Calculated properties

compound	symmetry	case	method	remark	result
the reaction CH2NH2* → CHNH2* + H* on Mo/Si-terminated tetragonal MoSi2(110)	-	-	harmonic transition-state theory on rev-vdW-DF2	this method missed its lab check on barriers	log₁₀ of the forward rate constant kf (s⁻¹) at 200 °C 5.4; log₁₀ of the forward rate constant kf (s⁻¹) at 300 °C 6.6; log₁₀ of the forward rate constant kf (s⁻¹) at 400 °C 7.4; log₁₀(k_−1/s⁻¹), reverse step, per site with θ = 1 for each reacting adsorbate, T = 300 °C 6.8
bare Ru(0001)	-	reaction Ru(dmbd)(CO)3 → C9H9O3Ru* + H* (by C-H scission; Ru(dmbd)(CO)3 = tricarbonyl(2,3-dimethylbutadiene)ruthenium), 1.01 nm² cell	rev-vdW-DF2//r2SCAN+rVV10	not checked against measurements; other bonds change too	reaction energy with the products still adsorbed and the surface annealed, referenced to the separated reactants -4.11 eV
InGaZnO4 (R3m) with Nb on 11.1% of the Ga sites (1.4×10²¹ cm⁻³)	-	crystal with Ga and Zn in separate layers, periodic array of neutral dopants, at the undoped r2SCAN lattice, site symmetry m, no spin-orbit coupling	TASK on r2SCAN geometries	not checked against measurements; another form is close in energy, and other methods may prefer it	electron Fermi energy (EF − Ec) from the unperturbed host band structure at the same carrier concentration 1.249 eV; DOS at the Fermi level in the rigid-band approximation (undoped host, same electron density) 2.1e+21 per eV per cm³
pseudomorphic Ru/WC(0001) with a clean, W-terminated substrate	-	-	RPBE	the same calculation in r2SCAN+rVV10 missed its lab check on wetting	energy per atom to add ML 1, referenced to strain-free bulk metal (negative if wetting) -0.43 eV; layer-resolved formation energy per atom, ML 2, relative to unstrained bulk metal 0.51 eV; layer-resolved formation energy per atom, ML 3, relative to unstrained bulk metal 0.11 eV; excess surface energy of the monolayer-covered substrate over the bare substrate, bulk-metal reference -0.95 J m-2; adsorption energy per atom of the first monolayer, free-atom reference (positive = exothermic) 6.41 eV
SiH adsorbed on CO-precovered Rh(111) with 7.9 CO per nm²	-	supercell area of 1.01 nm²	rev-vdW-DF2	-	nearest-neighbour Si_ads–Rh_surf distance 2.29 Å; length of the Si–H bond in the adsorbed state 1.49 Å
Ta(NH₂)I* → TaI* + NH₂* on TaN(101̄1) (ε phase, N-term.)	-	-	RPBE//rev-vdW-DF2	this method puts whole depositions too far uphill	energy of reaction with all species adsorbed separately -0.05 eV
amorphous indium gallium zinc oxide with an atomic ratio of In:Ga:Zn = 1:4:1	-	O atom (neighbours Ga at 1.85 Å (which has 4 O), Zn at 1.93 Å (3 O), Ga at 2.01 Å (4 O); 2.54 Å from the defect) at an O vacancy holding one H (charge 0; as H on metal; the missing O was bonded to 2 Ga and 1 Zn; nearest metals Ga at 1.8 Å, Ga at 2.0 Å, Zn at 2.1 Å, Ga at 2.9 Å and Ga at 3.6 Å)	r²SCAN	not checked against measurements; a learned potential made the glass; it may ionize in a larger cell; this form is never the stable one in HSE06	oxygen-17 isotropic hyperfine coupling (HFC) -109 MHz; oxygen-17 principal hyperfine parameter A of smallest magnitude -103 MHz; ¹⁷O HFC tensor principal value of intermediate magnitude -103 MHz; largest-magnitude principal component of the oxygen-17 hyperfine interaction -121 MHz
H-transfer step from adsorbed CH₃C(O)O to the Cu(111) surface, CH₃C(O)O* → CH₂C(O)O* + H*	-	-	optB88-vdW//rev-vdW-DF2	not checked against measurements	energy of reaction with all species adsorbed separately 1.26 eV
the reactant complex of the gas-phase protolysis AlCl3 + CH3CH(CH3)OH → Al(CH3CH(CH3)O)Cl2 + HCl	-	singlet	ωB97X-D3(BJ)	-	r_Al–Cl (bond cleaved in the reaction) 2.11 Å; Mayer bond order of the Al–Cl bond broken in the reaction 1.15; r_H–O (bond cleaved in the reaction) 0.97 Å; Mayer bond order of the H–O bond broken in the reaction 0.93; aluminum–oxygen distance for the bond that the reaction forms 1.89 Å; Mayer bond order (MBO) of the Al–O bond created during the reaction 0.59
gaseous CHF2CH2	-	name: 2,2-difluoroethyl radical	ωB97X-D3(BJ)	-	Hirshfeld group charge of CH₂ 0.05 e; Hirshfeld group charge of CH 0.16 e; minimum Hirshfeld atomic charge q(F) -0.11 e; highest net charge on an individual fluorine atom from Hirshfeld population analysis -0.10 e; Hirshfeld ρs(CH₂ group) 0.85; Hirshfeld ρs(CH group) 0.08
gaseous InH3(OMe2)	-	name: (dimethyl ether)trihydridoindium	ωB97M-V//ωB97X-D3(BJ)	not checked against measurements; DFT may falsely share the charge between the ion's pieces	adiabatic ionisation energy to the rearranged cation 8.57 eV
3-hexyne adsorbed on Si(100)-(2×1), with one Cl on each dimer atom	-	molecular adsorption, coverage 0.85 nm⁻²	r2SCAN+rVV10	not checked against measurements; at best metastable, as a reacted form is lower in r2SCAN+rVV10	E_ads (negative for stable adsorption) -0.41 eV
quartz (SiO₂)	No. 154	vacancy–C defect pair (V_Si–C_Si), charge -3, spin 1/2, about C1 symmetry, nucleus: O with 1 Si at 1.58 Å, 2.26 Å from the atom with the most spin	DD-PBE0 on HSE06 geometries	HSE06, which gave the structure, may spread the hole too far	isotropic ¹⁷O HFCC -144 MHz; ¹⁷O dipolar hyperfine coupling T (A∥ = a_iso + 2T) -45.5 MHz; e²qQ/h for ¹⁷O -4.93 MHz; Voronoi spin population of the atom 0.283 electrons
gas-phase silylation Rh(CH2CHCHCH2)Cp + SiH4 → Rh(CH2CHCHCH2)(SiH3) + CpH	-	-	transition-state theory with Eckart tunneling on PBE0-D3(BJ)//ωB97X-D3(BJ)	not checked against measurements; part of the path wasn't followed, so the barrier may be higher; a far lower saddle may exist; another path may be far faster	decadic logarithm of the reaction rate constant in cm³ per molecule per second at 100 °C in the high-pressure limit -32.2; decadic logarithm of the reaction rate constant in cm³ per molecule per second at 200 °C in the high-pressure limit -26.8; decadic logarithm of the reaction rate constant in cm³ per molecule per second at 300 °C in the high-pressure limit -23.4; decadic logarithm of the reaction rate constant in cm³ per molecule per second at 400 °C in the high-pressure limit -21.5
bare W(110)	-	reaction HfCp(NMe2)3 → C11H22HfN3* + H* (by C-H scission; HfCp(NMe2)3 = (cyclopentadienyl)tris(dimethylamido)hafnium) at a full inhibitor layer of 2,2,6,6-tetramethyl-3,5-heptanedione (enol) (bound by Hthd → C11H19O2* + ½ H2; 1.3 per nm²), less one molecule per cell,, 1.48 nm² cell, gas at 10 Pa	transition-state theory on optB88-vdW//r2SCAN+rVV10	not checked against measurements; with estimated vibrations	Arrhenius activation energy for reaction from the adsorbed state (250 °C) 0.46 eV; log10[k(250 °C)/s⁻¹] for the adsorbed precursor state reacting 8.7; log10 kr (reverse reaction, kr in s⁻¹) at 250 °C 2.0; log10 of the reaction probability per impingement at T = 250 °C 0.0
alpha-GaN	-	substitutional Mg on the Ga site, spin-1/2 center with charge 0 and roughly C1 symmetry	DD-PBE0 on HSE06 geometries	may not be the lowest state of this charge; the cell is far too small for this state	total net spin on gallium atoms -0.06 electrons; total net spin on magnesium atoms 0.00 electrons; total net spin on nitrogen atoms 1.06 electrons